Calculated properties

1. polar orthorhombic (Pca21) ZrO2 with Al on 6.25% of the cation sites and H on 3.12% of the anion sites, zero stress, one Zr30Al2O62H2 SQS supercell, best unconstrained minimum-energy path found for switching 32 f.u.: HSE06 on r²SCAN+rVV10 geometries (remark: not checked against measurements) ferroelectric switching energy barrier 31.2 meV per formula unit
2. polar orthorhombic (Pca21) ZrO2 with uncompensated vacancies on 3.12% of the O sites, (001) film at 0% biaxial strain, Zr32O62 cell, lowest unconstrained path found for polarization reversal in 32 formula units: HSE06 on r²SCAN+rVV10 geometries (remark: not checked against measurements; a path that begins at a vacancy wasn't tried) ferroelectric switching energy barrier 40.4 meV per formula unit
3. lithium- and vanadium-codoped wurtzite AlN, with 8.33% and 8.33% of cation sites occupied, respectively, zero stress, one Al40Li4V4N48 SQS supercell, best unconstrained minimum-energy path found for switching 48 f.u.: LDA (remark: not checked against measurements; a structure has almost no gap, so the k-mesh may be too coarse; an electronic state is unsure) ferroelectric switching energy barrier 65.9 meV per formula unit
4. Si-alloyed polar Pca2₁ Hf0.25Zr0.75O2 with Si on 3.12% of cation sites, zero stress, one Zr24Hf7SiO64 SQS supercell, best unconstrained minimum-energy path found for switching 32 f.u.: PBEsol (remark: not checked against measurements) ferroelectric switching energy barrier 12.8 meV per formula unit
5. N,F-codoped polar orthorhombic HfO2 (Pca2_1) with N on 3.12% and F on 3.12% of the anion sites, zero stress, Hf32O60N2F2 supercell, lowest-energy unconstrained polarization switching path found for 32 formula units: LDA (remark: not checked against measurements) ferroelectric switching energy barrier 61.4 meV per formula unit
6. wurtzite ZnO alloyed with Ca at 25% of the cation sites, (0001)-oriented film at +2% biaxial strain, single Zn36Ca12O48 special quasirandom structure, lowest unconstrained polarization-switching path found for 48 formula units: r²SCAN+rVV10 (remark: not checked against measurements) ferroelectric switching energy barrier 34.6 meV per formula unit
7. Ge-alloyed polar Pca2₁ Hf0.75Zr0.25O2 with Ge on 3.12% of cation sites, stress-free, one SQS (Hf23Zr8GeO64), homogeneous switching, polar layers become spacers and spacers become polar: PBEsol (remark: not checked against measurements; another path to the same state is lower) ferroelectric switching energy barrier 71.9 meV per formula unit
8. polar orthorhombic Hf0.5Zr0.5O2 (space group 29) with cation-site Tm at 12.5% and compensating O vacancies on 3.12% of the O sublattice, zero stress, one Hf14Zr14Tm4O62 SQS supercell, best unconstrained minimum-energy path found for switching 32 f.u.: r2SCAN (remark: not checked against measurements) ferroelectric switching energy barrier 36.8 meV per formula unit
9. As-doped wurtzite GaN (4.17% anion substitution), zero stress, Ga48N46As2 supercell, lowest-energy unconstrained polarization switching path found for 48 formula units: r2SCAN (remark: not checked against measurements) ferroelectric switching energy barrier 112.5 meV per formula unit
10. calcium- and zirconium-codoped wurtzite AlN, with 16.7% and 16.7% of cation sites occupied, respectively, Al32Ca8Zr8N48 SQS (one configuration), (0001) film strained biaxially by +2%, homogeneous +P to -P or reverse switching through the layered hexagonal structure: r²SCAN+rVV10 (remark: not checked against measurements) ferroelectric switching energy barrier 198.6 meV per formula unit, energy difference between the reversed and initial states at fixed dopant positions -17.6 meV per formula unit, half the switched polarization along c 99.6 μC/cm²
11. polar orthorhombic (Pca21) HfO2 with La on 12.5% of the cation sites and compensating vacancies on 3.12% of the O sites, with the dopants clustered on neighbouring sites, stress-free, Hf28La4O62 cell, uniform polarization reversal with oxygen crossing the cation planes, through Pbcm: LDA (remark: not checked against measurements; the polar phase is strongly distorted) ferroelectric switching energy barrier 223.4 meV per formula unit, energy difference between the reversed and initial states at fixed dopant positions -0.1 meV per formula unit, half the switched polarization along c 82.7 μC/cm²
12. polar orthorhombic HfO2 (space group 29) with cation-site Gd at 12.5% and compensating O vacancies on 3.12% of the O sublattice, ε = 0% (biaxial), (001) film, Hf28Gd4O62 SQS supercell, uniform P reversal, spacer and polar layers trading places: HSE06 on r²SCAN+rVV10 geometries (remark: not checked against measurements) ferroelectric switching energy barrier 49.0 meV per formula unit
13. Pca2₁ Hf0.5Zr0.5O2 with Sc on 12.5% and W on 6.25% of the cation sites, stress-free, one SQS (Hf13Zr13Sc4W2O64), homogeneous switching, polar layers become spacers and spacers become polar: r²SCAN+rVV10 (remark: not checked against measurements; another path to the same state is lower) ferroelectric switching energy barrier 61.2 meV per formula unit
14. wurtzite Al0.75Sc0.25N with P on 2.08% of the anion sites, stress-free, one quasi-random Al36Sc12PN47 cell, uniform polarization reversal through the layered hexagonal structure: LDA (remark: not checked against measurements) ferroelectric switching energy barrier 111.3 meV per formula unit, energy difference between the reversed and initial states at fixed dopant positions 12.9 meV per formula unit, half the switched polarization along c 113.0 μC/cm²